Hf$_5$Ge$_3$ (space group P6$_3$/mcm) / PBEsol / density of states within about 0.4 eV of the Fermi level 0.496 states/eV per atom
Pb$_2$Sn$_2$SSe$_3$ (space group P4mm), arsenic-on-selenium substitution (site 2 of 3), substitution level 1/12 / r2SCAN / lattice constant a 4.254 Å / lattice constant c 12.23 Å / mean distance from the doped site to its 6 nearest neighbours 2.949 Å / change in volume per atom -1.177 %
Pd$_6$BiO$_8$ (space group Fm$\bar{3}$m), neutral bismuth-on-palladium antisite, 30-site supercell, all Δμ = 0 relative to the elemental phases / MACE-MPA-0 (machine-learned potential) / formation energy -1.1 eV
Ir$_7$Ga (space group Fm$\bar{3}$m) / r2SCAN+SOC / formation energy -0.1 eV per atom
FeTi2Si2 (space group C2/m), Ga substituting for Si (next to 3 Fe, 1 Si and 5 Ti), 1 in 12 / LDA (remark: doubtful: the average over energy may be far from the value at the Fermi level itself, and can even change the other way) / density of states within about 0.4 eV of the Fermi level 0.703 states/eV per atom
(100)-oriented TbPd2Ge2 surface (space group I4/mmm), film thickness 8.4 Å / PBEsol / mean distance to the nearest neighbour 2.566 Å / distance between the film's outermost nuclei 6.786 Å / shortest distance between two atoms 2.429 Å
YSc$_2$Pd$_3$ (space group P4/mmm), (1 1 0) facet, 9.4 Å thick film / SevenNet-0 (machine-learned potential) / surface energy 0.8 J/m²
Ir2Ni10Cu3Au (space group Pmmm) / r2SCAN (remark: doubtful) / spin polarisation near the Fermi level -48.91 % / largest spin moment on one atom 0.718 μB
Ti$_4$Ta$_4$W$_3$ (space group C2/m), (1 1 0) facet, 8.9 Å thick film / HSE06 (remark: doubtful: it includes the strain energy of another functional's geometry) / surface energy 2.8 J/m²
LaIrAl$_3$ (space group I4mm), (1 0 0) facet, 8.6 Å thick film / r2SCAN / work function 3.9 eV
SnSSe (space group P6$_3$mc), chlorine-on-sulfur substitution, substitution level 1/8 / MACE-MPA-0+D3(BJ) (machine-learned potential) / substitution energy -0.6 eV
Rb$_2$HOCl (space group P2$_1$/m), (0 1 0) facet, 6.6 Å thick film / HSE06 / calculated band gap 4.2 eV
shcherbinaite (divanadium pentoxide), bismuth-on-vanadium substitution, substitution level 1/8 / DD-r2SCANH / calculated widest gap near the Fermi level 3.272 eV / calculated gap between filled and empty levels 3.272 eV; vs experiment: V2O5 (Pmmn): band gap = 2.17 eV (n-type, bulk oxide)
RaN$_2$ (space group C2/c), (0 1 0) facet, 8.9 Å thick film / PBEsol / calculated band gap 0.0 eV
Rh3NiZn4 (space group P4/mmm), Au substituting for Ni, 1 in 4 / HSE06 / substitution energy -0.1 eV
SrMnPdAs$_2$ (space group I$\bar{4}$m2) / HSE06 (remark: doubtful: it includes the strain energy of another functional's geometry) / formation energy -0.8 eV per atom
Pd$_3$Se$_4$ (space group R$\bar{3}$m), sulfur-on-selenium substitution (site 1 of 2), substitution level 1/16 / MACE-MPA-0 (machine-learned potential) (remark: doubtful: it includes the strain energy of another functional's geometry) / substitution energy 0.2 eV
ZrCuAl (space group P$\bar{6}$m2), neutral boron interstitial defect, 36-atom host supercell / LDA / density of states within about 0.4 eV of the Fermi level 0.573 states/eV per atom
V$_4$W$_3$Mn (space group P4/mmm), (1 1 0) facet, 6.4 Å thick film / PBEsol / calculated band gap 0.0 eV
Pt$_8$In$_2$P (space group P4/mmm), neutral phosphorus-on-platinum antisite (site 3 of 3), 33-atom host supercell / PBEsol / density of states within about 0.4 eV of the Fermi level 0.359 states/eV per atom
beta-diarsenic tritelluride, niobium-on-tellurium substitution (6-fold site), substitution level 1/21 / LDA (remark: doubtful: it includes the strain energy of another functional's geometry) / substitution energy 1.6 eV
Ir$_2$Pt (space group I4/mmm), (1 0 0) facet, 6.8 Å thick film / MS-B86bl / density of states within about 0.2 eV of the Fermi level 1.518 states/eV per atom
ordered Sn$_{0.5}$Ge$_{3.5}$C (space group I$\bar{4}$m2) / PET-OMAD-S (machine-learned potential) / formation energy 0.5 eV per atom
YTiVIr$_2$ (space group F222) / LDA / density of states within about 0.4 eV of the Fermi level 0.729 states/eV per atom
La2Ni2Au (space group Cmmm), (100) surface, 7.8 Å film / HSEsol / calculated band gap 0.0 eV
B$_4$PAs$_2$Sb (space group Cm), sulfur-on-arsenic substitution (site 1 of 2), substitution level 1/12 / r2SCAN+SOC (remark: doubtful: it includes the strain energy of another functional's geometry) / substitution energy 1.6 eV
B2 VRu (space group Pm-3m), Hf substituting for Ru, 6.25% Hf / WC / density of states within about 0.4 eV of the Fermi level 1.478 states/eV per atom
PdAsO$_4$ (space group I4$_1$md) / SevenNet-0 (machine-learned potential) / shear modulus (Hill average) 53.45 GPa / Young's modulus (Hill average) 144.1 GPa / elastic constant C11 292.7 GPa / elastic constant C12 7.12 GPa / elastic constant C13 135.9 GPa / elastic constant C33 352.9 GPa
Au$_4$Cu$_5$Zn (space group C2/m) / BLYP (remark: doubtful: it includes the strain energy of another functional's geometry) / formation energy 0.0 eV per atom
BaCu$_3$O$_4$ (space group Cmmm), titanium-on-copper substitution (site 1 of 2), substitution level 1/12 / PBEsol / substitution energy -3.9 eV
AlBr$_4$ (space group P$\bar{1}$), neutral lithium interstitial defect, 30-atom host supercell / r2SCAN+D3(BJ) / net spin moment of the cell 1 μB / largest spin moment on one atom 0.382 μB
YGa$_2$AlN$_4$ (space group Pmm2), neutral aluminum-on-yttrium antisite, 32-site supercell, all Δμ = 0 relative to the elemental phases / BLYP (remark: doubtful: it includes the strain energy of another functional's geometry) / formation energy -0.9 eV